Simulation summary

Within r2SCAN on r2SCAN+rVV10 geometries, reacted CO2 (turned into C2H3O2 (with CH3 from the slab, on Si)) on (111) face of silicon in which each topmost atom carries one CH3 (coverage 0.87 per nm²) (remark: other products may be lower) is found to have a vacuum level (VL) shift due to the adsorbate, referenced to the adsorbate-free surface of -0.02 eV.

Within r2SCAN on r2SCAN+rVV10 geometries, reacted SiH4 (split into SiH3 (on O) and H (on Al)) on pristine surface of amorphous Al2O3 (coverage 0.90 per nm²) (remark: one small patch, and a learned potential made the glass; other products may be lower) is found to have a vacuum level (VL) shift due to the adsorbate, referenced to the adsorbate-free surface of -0.14 eV.

Within r2SCAN on r2SCAN+rVV10 geometries, intact adsorbed AlCl3 on amorphous HfO2 with 6.7 OH per nm² (coverage 0.84 per nm²) (remark: one small patch, and a learned potential made the glass; a bond of the surface opens) is found to have a vacuum level (VL) shift due to the adsorbate, referenced to the adsorbate-free surface of 0.71 eV.

Within r2SCAN on r2SCAN+rVV10 geometries, reacted acetone (inserted into a surface Si-O bond) on dried a-SiO2 with strained, exposed Si atoms and 1.4 free OH groups per nm² (coverage 0.69 per nm²) (remark: one small patch, and a learned potential made the glass; the surface is metastable, as it has a lower form; other products may be lower) is found to have a vacuum level (VL) shift due to the adsorbate, referenced to the adsorbate-free surface of -0.35 eV.

Within r2SCAN on r2SCAN+rVV10 geometries, reacted SiCl4 (split into Cl3Si (on N and Si) and Cl (on Si)) on clean β-Si3N4(0001) slab (coverage 0.67 per nm²) (remark: the surface is metastable, as it has a lower form; other products may be lower) is found to have a vacuum level (VL) shift due to the adsorbate, referenced to the adsorbate-free surface of -0.28 eV.